rhombohedral GaBiO3 (R-3, rhombohedral) | DD-r2SCANH | calculated smallest direct gap 5.051 eV